First-principles data

formula & space group & method & result \\
\hline
orthorhombic ZnSc$_2$B$_2$ & Cmmm, #65 & DFT-r2SCAN & nearest neighbours (B–B) 1.74 Å; nearest neighbours (Sc–B) 2.47 Å; nearest neighbours (Zn–B) 2.63 Å \\
orthorhombic Cs$_2$CuC$_2$O$_6$ & Fdd2, #43 & r2SCAN+U & nearest neighbours (C–O) 1.26 Å; nearest neighbours (Cu–O) 1.93 Å; nearest neighbours (Cs–O) 3.02 Å \\
tetragonal Ga$_3$Pt$_4$Sr$_2$P & P-4m2, #115 & DFT-r2SCAN & nearest neighbours (Pt–Ga) 2.48 Å; nearest neighbours (Pt–P) 2.48 Å; nearest neighbours (Sr–Ga) 3.28 Å \\
monoclinic Tb$_2$PrRb$_3$Se$_6$ & C2/m, #12 & r2SCAN+rVV10 & nearest neighbours (Tb–Se) 2.90 Å; nearest neighbours (Pr–Se) 2.98 Å; nearest neighbours (Rb–Se) 3.37 Å \\